Simulation summary

Q: What does rev-vdW-DF2 give for the reaction Co(iPr-dad)2* → Co(CH3CH(CH3)NCHCNCH(CH3)CH3)(iPr-dad)* + H* on Co/Si-terminated CoSi(100) precovered with 3.8 I per nm² (1.56 nm² cell, iPr-dad: 1,4-diisopropyl-1,4-diazabutadiene) (remark: this method missed its lab check on clean surfaces' barriers; the search may have missed a lower arrangement of the layer; any barrier to entering the layer is left out)?
A: The apparent activation energy relative to the gas-phase reactant is -1.46 eV.